1. Mg6Ir intermetallic (space group Cmcm), Ir_Mg^{×} center (next to 2 Ir and 7 Mg), periodic cell with 42 atoms: PBEsol density of states within about 0.4 eV of the Fermi level 0.462 states/eV per atom
2. Ba3FeBi2O9 (barium iron bismuth oxide) (space group P-3m1), V_O^{×} center (next to 1 Fe), periodic cell with 30 atoms: PBEsol density of states within about 0.4 eV of the Fermi level 0.185 states/eV per atom, spin polarisation near the Fermi level -33.80 %, net spin moment of the cell 6.056 μB, largest spin moment on one atom 2.498 μB
3. ordered Hf0.5Zr0.5Se0.5Te1.5 (space group Cm), Sb_Te center (site 2 of 3), 1/18 substitution: HSE06+D3(BJ) density of states within about 0.4 eV of the Fermi level 0.141 states/eV per atom
4. Nb5TiC6 (niobium titanium carbide) (space group C2/m), V_Nb^{×} center (site 3 of 3), periodic cell with 36 atoms: HISS density of states within about 0.4 eV of the Fermi level 0.218 states/eV per atom
5. Y7ScSi8 (yttrium scandium silicide) (space group C2/m), near configuration: GAM density of states within about 0.4 eV of the Fermi level 0.520 states/eV per atom
6. MoHf4C3N2 (space group R-3m), V_Hf^{×} center (site 1 of 2), periodic cell with 30 atoms: SG4 density of states within about 0.4 eV of the Fermi level 0.230 states/eV per atom
7. Mn6GeSi (space group P4/mmm): PBEsol density of states within about 0.4 eV of the Fermi level 1.133 states/eV per atom, spin polarisation near the Fermi level 49.86 %, largest spin moment on one atom 1.760 μB
8. Pd3NiGa4 (space group R3), Zn substituting for Ga (next to 6 Ga, 1 Ni and 6 Pd), 25% Zn: MS0 density of states within about 0.4 eV of the Fermi level 0.416 states/eV per atom